Calculated properties

freestanding (010)-oriented monoclinic HfO2 (P21/c) thin film with a thickness of 6 cation layers, each face losing 1 O per 26 Å² and gaining 2 F for every O lost | r2SCAN+rVV10 (remark: not checked against measurements) | surface energy γ (mean of both faces, relative to the crystal and free HF and H2O at 0 K) 0.45 J/m2 | formation energy relative to bulk monoclinic P21/c and gas-phase HF and H2O at 0 K 123.5 meV per cation | reaction energy ΔE_r of the pristine film with HF, releasing H2O, per O replaced by 2 F (negative if favourable) -2.212 eV | magnitude of the vacuum-level offset between the two faces 0.00 eV | ionisation energy change ΔIE from the bare film (bulk band-edge reference, two-face average) 0.05 eV
free-standing ZrO2 slab (parent phase: antipolar orthorhombic Pbca, orientation: (010), cation layers: 6), hkl in the 10.1 × 5.3 × 5.1 Å cell setting, 5 H2O/51 Å² adsorbed on each face | LDA on r2SCAN+rVV10 geometries (remark: the same calculation in r2SCAN+rVV10 missed its lab check) | surface energy γ (mean of both faces, relative to the crystal and free H2O at 0 K) -0.70 J/m2 | adsorption energy per H2O relative to the bare film (negative if favorable) -1.600 eV
freestanding (110)-oriented tetragonal Hf0.5Zr0.5O2 (P42/nmc) thin film with a thickness of 4 cation layers, indexed on a 3.6 × 3.6 × 5.2 Å cell, Hf and Zr in alternate planes, in-plane lattice relaxed, with areas as cut, bare, held to its symmetry | HSE06 on r2SCAN+rVV10 geometries (remark: not checked against measurements; keeps its phase only while its symmetry is held) | surface energy γ (mean of both faces) 1.94 J/m2 | E_rel (reference: bulk monoclinic P21/c) 918.5 meV per cation | magnitude of the vacuum-level offset between the two faces 0.00 eV
unsupported (110) slab of rutile TiO2 (space group P42/mnm) containing 4 cation layers, 2×1 cell, with 1 × (O replaced by 2 F) on each face per 38 Å² cell | r2SCAN on r2SCAN+rVV10 geometries (remark: not checked against measurements) | surface energy γ (mean of both faces, relative to the crystal and free HF and H2O at 0 K) -0.03 J/m2 | reaction energy ΔE_r of the pristine film with HF, releasing H2O, per O replaced by 2 F (negative if favourable) -1.505 eV | magnitude of the vacuum-level offset between the two faces 0.00 eV